We ran ωB97M(2) with measured sublimation enthalpies on the reaction Co(CH2CHCH2)(CO)3(g) + 1/4 chd(g) → Co(s) + 3/4 C6H6(g) + 3 CO(g) + 5/4 H2(g) (chd: 1,3-cyclohexadiene) (remark: the same calculation in ωB97M-V missed its lab check) and found that its ΔH$_{rxn}$(298 K) is 3.51 eV.
We ran CCSD(T) with measured sublimation enthalpies on the reaction Cu(hfac)(vtms)(g) + 1/2 CH3CH(CH3)OH(g) → Cu(s) + Hhfac(g) + vtms(g) + 1/2 CH3C(CH3)O(g) (Hhfac: hexafluoroacetylacetone (enol), hfac: hexafluoroacetylacetonate, vtms: vinyltrimethylsilane, SiC5H12) and found that its ΔH$_{rxn}$(298 K) is 0.73 eV.